Calculated properties

[ωB97M-V/SMD//B3LYP-D4] the aqueous cleavage of the Si-Si bond of SiHF-Si on an edge of a ten-atom cage cut from silicon and capped with H, as on a (100) face (a cluster model of silicon) by HF, 3 further explicit waters, etchant at 1 mol/L, associative path (remark: this method missed its lab check): ΔGRC relative to isolated reactants (T = 25 °C) = 26.8 kJ mol⁻¹, ΔG of the first intermediate (adduct) vs. separated reactants at 25 °C = 24.6 kJ mol⁻¹, Gibbs free energy of TS2 (Si–Si bond cleavage) relative to the separated reactants at 25 °C = 71.7 kJ mol⁻¹, G(INT2) − G(separated reactants) at 25 °C (bond broken, new group on the center) = 58.9 kJ mol⁻¹, Gibbs free energy change from the separated reactants to the product complex at 25 °C = -62.8 kJ mol⁻¹
[ωB97M-V/SMD//B3LYP-D4] the aqueous oxidation of the Si-Sn bond of SiH3-SnH3 (a cluster model of SiGeSn) by peracetic acid, 3 further explicit waters, etchant at 1 mol/L, one-step oxidation (remark: this method missed its lab check): ΔGRC relative to isolated reactants (T = 25 °C) = 23.8 kJ mol⁻¹, Gibbs energy of the transition state relative to the separated reactants (Si-O forms, Sn-O forms, Si-Sn breaks, O-O breaks and 2 H transfers, 25 °C) = 107.1 kJ/mol, Gibbs free energy change from the separated reactants to the product complex at 25 °C = -406.1 kJ mol⁻¹
[ωB97M-V/SMD//B3LYP-D4] Ge–O bond scission in aqueous Ge(OH)3-OGe(OH)3, a molecular model of GeO2, by H2O with the aid of NH3, associative pathway, 3 additional explicit waters, etchant concentration 1 mol/L (remark: this method missed its lab check): ΔGRC relative to isolated reactants (T = 25 °C) = 8.9 kJ mol⁻¹, Gibbs free energy of the first transition state (Ge-O bond formation and H transfer) relative to the separated reactants at 25 °C = 24.8 kJ mol⁻¹, Gibbs free energy of the intermediate (adduct) relative to the separated reactants at 25 °C = 2.1 kJ mol⁻¹, G_rel(TS2) at 25 °C (Ge–O bond rupture, isolated reactants = 0) = 32.5 kJ mol⁻¹, Gibbs free energy change from the separated reactants to the product complex at 25 °C = 19.8 kJ mol⁻¹
[ωB97M-V/SMD//B3LYP-D4] reaction of the F⁻ anion with GeH(GeH3)2–SiH3 (model compound for SiGe) that cleaves the Ge–Si linkage in water, direct mechanism with no adduct intermediate, 3 additional explicit waters, etchant concentration 1 mol/L (remark: this method missed its lab check): ΔGRC relative to isolated reactants (T = 25 °C) = 31.7 kJ mol⁻¹, Gibbs energy of the first intermediate relative to the separated reactants (with the bond broken and a new group on the center, 25 °C) = 164.2 kJ/mol, G(INT2) − G(separated reactants) at 25 °C (bond broken, new group on the center) = 165.3 kJ mol⁻¹, Gibbs free energy of TS3 (H transfer) relative to the separated reactants at 25 °C = 174.5 kJ mol⁻¹, Gibbs free energy change from the separated reactants to the product complex at 25 °C = 60.2 kJ mol⁻¹
[ωB97M-V/SMD//B3LYP-D4] aqueous cleavage of the B-O bond of B(OH)2-OSi(OH)3 (a cluster model of borosilicate glass) by two HF, 3 more waters included explicitly, 1 mol dm⁻³ etchant with its components already associated, proceeds associatively (remark: this method missed its lab check): ΔGRC relative to isolated reactants (T = 25 °C) = 23.0 kJ mol⁻¹, Gibbs free energy of the first transition state (B-F bond formation and H transfer) relative to the separated reactants at 25 °C = 47.6 kJ mol⁻¹, ΔG of the first intermediate (adduct) vs. separated reactants at 25 °C = 13.8 kJ mol⁻¹, G_rel of the 2nd TS (H transfer, 25 °C, reference: reactants at infinite separation) = 24.9 kJ mol⁻¹, Gibbs free energy of the second intermediate (adduct) relative to the separated reactants at 25 °C = 10.4 kJ mol⁻¹, ΔG‡(TS3) relative to separated reactants (B–O scission + 3 H transfers, 25 °C) = 38.4 kJ mol⁻¹
[r2SCAN-D4/SMD//B3LYP-D4] the aqueous oxidation of the Si-Si bond of SiF-Si under the dimer of a nine-atom cage cut from Si(100) and capped with H (a cluster model of silicon) by H2O2, 3 further explicit waters, etchant at 1 mol/L, multistep oxidation (remark: this method missed its lab check): ΔGRC relative to isolated reactants (T = 25 °C) = 27.6 kJ mol⁻¹, Gibbs free energy of the first transition state (Si-O bond formation and H transfer) relative to the separated reactants at 25 °C = 57.0 kJ mol⁻¹, Gibbs free energy of the intermediate (adduct) relative to the separated reactants at 25 °C = 47.1 kJ mol⁻¹, TS2 free energy at 25 °C referenced to infinitely separated reactants (Si-O bond making, Si-Si and O-O bond breaking, 2 H transfers) = 33.5 kJ mol⁻¹, Gibbs free energy change from the separated reactants to the product complex at 25 °C = -481.7 kJ mol⁻¹
[ωB97M-V/SMD//B3LYP-D4] breaking of the Si-C bond in a cluster model of SiC or SiCO, Si(OH)3-CH2CH2SiH3, by H2O in the aqueous phase, microsolvated by 3 additional waters, in pure water, direct adduct-free channel (remark: this method missed its lab check): ΔGRC relative to isolated reactants (T = 25 °C) = 15.7 kJ mol⁻¹, Gibbs energy of the transition state relative to the separated reactants (Si-O forms, Si-C breaks and 4 H transfers, 25 °C) = 200.6 kJ/mol, Gibbs free energy change from the separated reactants to the product complex at 25 °C = -79.3 kJ mol⁻¹
[r2SCAN-D4/SMD//B3LYP-D4] reaction of the Cl⁻ anion with Hf(OH)3–OHf(OH)3 (model compound for HfO2) that cleaves the Hf–O linkage in water, explicit solvation by 3 further H2O, 1 mol dm⁻³ etchant, mechanism in which the metal first coordinates the new ligand (remark: this method missed its lab check; includes the metal's uptake of water; the metal may hold too few waters; forms with a further bridge, which can be much lower, were left out): ΔGRC relative to isolated reactants (T = 25 °C) = -80.4 kJ mol⁻¹, Gibbs free energy of the first transition state (Hf-Cl bond formation) relative to the separated reactants at 25 °C = -55.3 kJ mol⁻¹, ΔG of the intermediate vs. separated reactants (bond intact, new ligand other than H2O on the metal, 25 °C) = -98.4 kJ mol⁻¹, G_rel(TS2) at 25 °C (Hf–O bond rupture, isolated reactants = 0) = -40.8 kJ mol⁻¹, Gibbs free energy change from the separated reactants to the product complex at 25 °C = -48.8 kJ mol⁻¹
[PBE0-D3(BJ)/SMD//B3LYP-D4] water attack on the SiN_x model cluster Si(NHSiH3)F2-NHSiH3 in the aqueous phase with rupture of the Si–N bond, associative route in pure H₂O, 3 explicit waters in addition to the reactants (remark: this method missed its lab check): ΔGRC relative to isolated reactants (T = 25 °C) = 15.5 kJ mol⁻¹, Gibbs free energy of the first transition state (Si-O bond formation) relative to the separated reactants at 25 °C = 37.9 kJ mol⁻¹, ΔG of the first intermediate (adduct) vs. separated reactants at 25 °C = 22.0 kJ mol⁻¹, Gibbs free energy of the second intermediate (adduct) relative to the separated reactants at 25 °C = 30.9 kJ mol⁻¹, Gibbs free energy of the third intermediate (adduct) relative to the separated reactants at 25 °C = 1.0 kJ mol⁻¹, relative Gibbs energy of TS4 (Si-N bond breaking, 25 °C, separated reactants set to zero) = 11.2 kJ mol⁻¹
[r2SCAN-D4/SMD//B3LYP-D4] In-As bond breaking by HF(aq) in InAs modeled as an In(OH)2(H2O)-AsH2 cluster, explicit solvation by 3 further H2O, 1 mol dm⁻³ etchant, mechanism in which the metal first coordinates the new ligand (remark: this method missed its lab check; includes the metal's uptake of water; the metal may hold too few waters): ΔGRC relative to isolated reactants (T = 25 °C) = -31.1 kJ mol⁻¹, ΔG(INT1) at 25 °C relative to separated reactants (scissile bond intact, incoming non-water ligand coordinated to the metal) = -12.9 kJ mol⁻¹, ΔG(separated reactants → TS2) at 25 °C with 3 H transfers in TS2 = 46.2 kJ mol⁻¹, Gibbs free energy of the second intermediate (bond intact, new non-water ligand on the metal) relative to the separated reactants at 25 °C = 10.2 kJ mol⁻¹, ΔG(TS3, In–As cleavage) vs. separated reactants at 25 °C = 30.1 kJ mol⁻¹, Gibbs free energy change from the separated reactants to the product complex at 25 °C = 13.7 kJ mol⁻¹
[ωB97M-V/SMD//B3LYP-D4] the aqueous cleavage of the Ge-Si bond of Ge(OSiH3)2(SiH3)-SiH3 (a cluster model of SiGe under its native oxide) by HF, 3 further explicit waters, etchant at 1 mol/L, associative path (remark: this method missed its lab check): ΔGRC relative to isolated reactants (T = 25 °C) = 26.3 kJ mol⁻¹, Gibbs free energy of the intermediate (adduct) relative to the separated reactants at 25 °C = 50.1 kJ mol⁻¹, relative Gibbs energy of TS2 (Ge-Si cleavage and H transfer, 25 °C, separated reactants = 0) = 155.5 kJ mol⁻¹, Gibbs free energy change from the separated reactants to the product complex at 25 °C = -8.9 kJ mol⁻¹
[PBE0-D3(BJ)/SMD//B3LYP-D4] oxidation reaction of Si(GeH3)(OH)2-GeH3 (cluster representation of SiGe) at its Si–Ge bond with the aqueous H2O2/F⁻ system, stepwise oxidation by 1 molar preassociated etchant with 3 added explicit waters (remark: this method missed its lab check): ΔGRC relative to isolated reactants (T = 25 °C) = -0.6 kJ mol⁻¹, Gibbs free energy of the first transition state (Si-F bond formation) relative to the separated reactants at 25 °C = 35.9 kJ mol⁻¹, ΔG of the first intermediate (adduct) vs. separated reactants at 25 °C = 22.5 kJ mol⁻¹, G(INT2) − G(separated reactants) at 25 °C (bond broken, new group on the center) = 1.2 kJ mol⁻¹, Gibbs energy of the third transition state relative to the separated reactants (Ge-O forms, O-O breaks and 2 H transfers, 25 °C) = 47.2 kJ/mol, Gibbs free energy change from the separated reactants to the product complex at 25 °C = -438.5 kJ mol⁻¹
[r2SCAN-D4/SMD//B3LYP-D4] the aqueous cleavage of the Mo-O bond of MoO2(OH)-OMoO2OH (a cluster model of MoO3) by NH2OH (by its O), 3 further explicit waters, etchant at 1 mol/L, a path on which the metal first binds the new group (remark: this method missed its lab check; includes the metal's uptake of water; the metal may hold too few waters; forms with a further bridge, which can be much lower, were left out): ΔGRC relative to isolated reactants (T = 25 °C) = -51.9 kJ mol⁻¹, Gibbs free energy of the first transition state (Mo-O bond formation and H transfer) relative to the separated reactants at 25 °C = -27.0 kJ mol⁻¹, ΔG of the intermediate vs. separated reactants (bond intact, new ligand other than H2O on the metal, 25 °C) = -35.2 kJ mol⁻¹, Gibbs free energy change from the separated reactants to the product complex at 25 °C = -10.0 kJ mol⁻¹
[PBE0-D3(BJ)/SMD//B3LYP-D4] Y-O bond breaking by HCl(aq) in Y2O3 modeled as an YCl2(H2O)-OY(OH)2(H2O) cluster, with 3 extra waters treated explicitly, 1 mol L⁻¹ preassembled etchant, metal first coordinates the incoming group (remark: this method missed its lab check; includes the metal's uptake of water; the metal may hold too few waters; forms with a further bridge, which can be much lower, were left out): ΔGRC relative to isolated reactants (T = 25 °C) = -127.4 kJ mol⁻¹, Gibbs free energy of the first transition state (Y-Cl bond formation) relative to the separated reactants at 25 °C = -104.8 kJ mol⁻¹, ΔG(INT1) at 25 °C relative to separated reactants (scissile bond intact, incoming non-water ligand coordinated to the metal) = -126.7 kJ mol⁻¹, ΔG(separated reactants → TS2) at 25 °C with 2 H transfers in TS2 = -83.2 kJ mol⁻¹, Gibbs free energy of the second intermediate (bond intact, new non-water ligand on the metal) relative to the separated reactants at 25 °C = -78.1 kJ mol⁻¹, ΔG(TS3, Y–O cleavage) vs. separated reactants at 25 °C = -73.1 kJ mol⁻¹
[ωB97M-V/C-PCM//B3LYP-D4] aqueous cleavage of the Si-O bond of Si(OSi(OH)3)F2-OSi(OH)3 (a cluster model of SiO2) by H3PO4, associative pathway, 3 additional explicit waters, etchant concentration 1 mol/L (remark: this method missed its lab check): ΔGRC relative to isolated reactants (T = 25 °C) = 23.8 kJ mol⁻¹, Gibbs free energy of the intermediate (adduct) relative to the separated reactants at 25 °C = 27.0 kJ mol⁻¹, ΔG‡ of TS2 (Si–O scission with 2 H transfers, 25 °C) measured from the separated reactants = 49.7 kJ mol⁻¹, Gibbs free energy change from the separated reactants to the product complex at 25 °C = 37.2 kJ mol⁻¹
[ωB97M-V/C-PCM//B3LYP-D4] aqueous cleavage of the Si-O bond of SiF3-OSO2OH (a cluster model of SiO2 in sulfuric acid) by acid hydrolysis with H3O⁺, associative pathway, 3 additional explicit waters, etchant concentration 1 mol/L (remark: this method missed its lab check; probably too high, as the hydronium must stay beside the bond): ΔGRC relative to isolated reactants (T = 25 °C) = 17.2 kJ mol⁻¹, Gibbs free energy of the first transition state (Si-O bond formation) relative to the separated reactants at 25 °C = 46.4 kJ mol⁻¹, ΔG of the first intermediate (adduct) vs. separated reactants at 25 °C = 48.4 kJ mol⁻¹, Gibbs free energy of the second intermediate (adduct) relative to the separated reactants at 25 °C = 15.3 kJ mol⁻¹, ΔG‡(TS3) relative to separated reactants (Si–O scission + 2 H transfers, 25 °C) = 37.4 kJ mol⁻¹, Gibbs free energy of the third intermediate (adduct) relative to the separated reactants at 25 °C = 44.1 kJ mol⁻¹
[ωB97M-V/C-PCM//B3LYP-D4] attack by H2O2, with retention of its O–O bond, that ruptures the Mo–O bond of a MoO2(OH)-OMoO2OH cluster representing MoO3 in aqueous medium, explicit solvation by 3 further H2O, 1 mol dm⁻³ etchant, mechanism in which the metal first coordinates the new ligand (remark: this method missed its lab check; includes the metal's uptake of water; the metal may hold too few waters; forms with a further bridge, which can be much lower, were left out): ΔGRC relative to isolated reactants (T = 25 °C) = 11.2 kJ mol⁻¹, ΔG(INT1) at 25 °C relative to separated reactants (scissile bond intact, incoming non-water ligand coordinated to the metal) = 29.2 kJ mol⁻¹, Gibbs free energy of the second intermediate (bond intact, new non-water ligand on the metal) relative to the separated reactants at 25 °C = 29.7 kJ mol⁻¹, ΔG(TS3, Mo–O cleavage) vs. separated reactants at 25 °C = 54.4 kJ mol⁻¹, Gibbs free energy change from the separated reactants to the product complex at 25 °C = 35.6 kJ mol⁻¹
[LC-ωPBE-D3(BJ)/SMD//B3LYP-D4] the aqueous cleavage of the Ge-Ge bond of GeH(GeH3)F-GeH3 (a cluster model of germanium) by F⁻, 3 further explicit waters, etchant at 1 mol/L, associative path (remark: this method missed its lab check): ΔGRC relative to isolated reactants (T = 25 °C) = 40.6 kJ mol⁻¹, ΔG of the first intermediate (adduct) vs. separated reactants at 25 °C = 28.0 kJ mol⁻¹, Gibbs free energy of TS3 (H transfer) relative to the separated reactants at 25 °C = 142.4 kJ mol⁻¹, Gibbs free energy change from the separated reactants to the product complex at 25 °C = 21.8 kJ mol⁻¹
[ωB97M-V/SMD//B3LYP-D4] Si-O bond breaking by H3PO4(aq) in SiO2 modeled as a SiF3-OSi(OSiH3)3 cluster, associative pathway, 3 additional explicit waters, etchant concentration 1 mol/L (remark: this method missed its lab check): ΔGRC relative to isolated reactants (T = 25 °C) = 18.7 kJ mol⁻¹, ΔG of the first intermediate (adduct) vs. separated reactants at 25 °C = 12.5 kJ mol⁻¹, Gibbs free energy of the second intermediate (adduct) relative to the separated reactants at 25 °C = 38.6 kJ mol⁻¹, ΔG(TS3, Si–O cleavage) vs. separated reactants at 25 °C = 46.7 kJ mol⁻¹, Gibbs free energy change from the separated reactants to the product complex at 25 °C = 28.0 kJ mol⁻¹
[ωB97M-V/SMD//B3LYP-D4] Si-O scission by H3PO4(aq) in Si(OH)3-OAl(OH)2(H2O) (Al silicate cluster), associative pathway, 3 additional explicit waters, etchant concentration 1 mol/L (remark: this method missed its lab check; includes the metal's uptake of water; the metal may hold too few waters; forms with a further bridge, which can be much lower, were left out): ΔGRC relative to isolated reactants (T = 25 °C) = -10.1 kJ mol⁻¹, ΔG‡(TS1) relative to separated reactants (Si–O formation + 2 H transfers, 25 °C) = 43.4 kJ mol⁻¹, ΔG of the first intermediate (adduct) vs. separated reactants at 25 °C = 25.4 kJ mol⁻¹, G_rel of the 2nd TS (H transfer, 25 °C, reference: reactants at infinite separation) = 43.4 kJ mol⁻¹, Gibbs free energy of the second intermediate (adduct) relative to the separated reactants at 25 °C = 34.8 kJ mol⁻¹, ΔG‡(TS3) relative to separated reactants (Si–O scission + 2 H transfers, 25 °C) = 47.9 kJ mol⁻¹
[LC-ωPBE-D3(BJ)/SMD//B3LYP-D4] oxidation by the HO2⁻ anion in water of the Ge-Si bond in a Ge(OSiH3)(SiH3)2-SiH3 cluster representing SiGe with a native oxide layer, 3 extra explicit H2O, [etchant] = 1 M, multistep oxidation pathway (remark: this method missed its lab check): ΔGRC relative to isolated reactants (T = 25 °C) = 16.0 kJ mol⁻¹, ΔG of the first intermediate (adduct) vs. separated reactants at 25 °C = 8.9 kJ mol⁻¹, Gibbs energy of the second transition state relative to the separated reactants (Si-O forms and Ge-O breaks, 25 °C) = 25.4 kJ/mol, Gibbs energy of the second intermediate relative to the separated reactants (with the bond whole, 25 °C) = 21.2 kJ/mol, Gibbs energy of the third transition state relative to the separated reactants (Ge-O forms, Ge-Si breaks, O-O breaks and H transfer, 25 °C) = 52.9 kJ/mol, Gibbs free energy change from the separated reactants to the product complex at 25 °C = -429.6 kJ mol⁻¹
[r2SCAN-D4/SMD//B3LYP-D4] cleavage of the Si-N bond in Si(NH2)3-NH2 (Si3N4 cluster model) by aqueous HF in the presence of acetic acid, 3 more waters included explicitly, 1 mol dm⁻³ etchant with its components already associated, proceeds associatively (remark: this method missed its lab check): ΔGRC relative to isolated reactants (T = 25 °C) = -22.3 kJ mol⁻¹, Gibbs free energy of the first transition state (Si-F bond formation) relative to the separated reactants at 25 °C = -7.2 kJ mol⁻¹, ΔG of the first intermediate (adduct) vs. separated reactants at 25 °C = -57.4 kJ mol⁻¹, Gibbs free energy of the second intermediate (adduct) relative to the separated reactants at 25 °C = -84.6 kJ mol⁻¹, Gibbs free energy of the third intermediate (adduct) relative to the separated reactants at 25 °C = -54.0 kJ mol⁻¹, Gibbs free energy of the fourth intermediate (adduct) relative to the separated reactants at 25 °C = -69.5 kJ mol⁻¹
[r2SCAN-D4/SMD//B3LYP-D4] the aqueous cleavage of the Ge-Ge bond of GeH3-GeH3 (a cluster model of germanium) by F⁻, 3 further explicit waters, etchant at 1 mol/L, direct path with no adduct (remark: this method missed its lab check): ΔGRC relative to isolated reactants (T = 25 °C) = 31.0 kJ mol⁻¹, Gibbs energy of the first intermediate relative to the separated reactants (with the bond broken and a new group on the center, 25 °C) = 133.4 kJ/mol, G(INT2) − G(separated reactants) at 25 °C (bond broken, new group on the center) = 133.2 kJ mol⁻¹, Gibbs free energy of TS3 (H transfer) relative to the separated reactants at 25 °C = 139.5 kJ mol⁻¹, Gibbs free energy change from the separated reactants to the product complex at 25 °C = 60.5 kJ mol⁻¹
[ωB97M-V/SMD//B3LYP-D4] silicon–carbon bond scission by the OH⁻ ion in water for SiC or SiCO modeled as the cluster Si(OH)3-CH2SiH3, 1 further explicit water, etchant at 1 mol/L, associative path (remark: this method missed its lab check; with so few waters the separated reactants lie too high, so the etchant seems too reactive): ΔGRC relative to isolated reactants (T = 25 °C) = -23.0 kJ mol⁻¹, Gibbs free energy of the first transition state (Si-O bond formation and H transfer) relative to the separated reactants at 25 °C = 28.1 kJ mol⁻¹, Gibbs free energy of the intermediate (adduct) relative to the separated reactants at 25 °C = 1.8 kJ mol⁻¹, Gibbs free energy of TS2 (Si–C bond cleavage with H transfer) relative to the separated reactants at 25 °C = 65.1 kJ mol⁻¹, Gibbs free energy change from the separated reactants to the product complex at 25 °C = -102.4 kJ mol⁻¹